Crystal	Space group	Functional	Theoretical band gap [eV]
YZn2Al3 intermetallic	P6/mmm, #191	HSEsol	0.00